Simulation summary

We ran HSE06 with spin–orbit coupling on monoclinic V3AgO8 (space group P21/m) and found that its undoped Seebeck coefficient (best conducting, 900 K) is -1173 μV/K, its undoped Seebeck coefficient (second, 900 K) is 1237 μV/K and its undoped Seebeck coefficient (third, 900 K) is 597 μV/K.